Simulation summary

Compound & Case & Functional & Remark & Binding energy of occupied level 1, counted from the highest, with levels of like energy grouped [eV] & Binding energy of occupied level 2, counted from the highest, with levels of like energy grouped [eV] & Binding energy of occupied level 3, counted from the highest, with levels of like energy grouped [eV] & Binding energy of occupied level 4, counted from the highest, with levels of like energy grouped [eV] & Binding energy of occupied level 5, counted from the highest, with levels of like energy grouped [eV] & Binding energy of occupied level 6, counted from the highest, with levels of like energy grouped [eV] \\
\hline
gaseous Si(vinyl)F2 & name: difluoro(vinyl)silicon & G0W0@ωB97X-D3(BJ)//ωB97X-D3(BJ) & not checked against measurements & 9.1 & 11.3 & 12.7 & 13.1 & 15.1 & 15.3 \\